Be<sub>Al</sub>-Ti<sub>Al</sub> in Al1 N1 (charge -1, spin 1/2, about Cs symmetry, nucleus: N with 1 Be at 1.83 Å, 2 Al at 1.85 Å and 1 Ti at 1.91 Å, 1.91 Å from the atom with the most spin) was studied in r2SCAN on HSE06 geometries, where its quadrupolar coupling constant C<sub>Q</sub> for nitrogen-14 equals -1.04 MHz and its Voronoi atomic spin population ρ equals -0.015 electrons.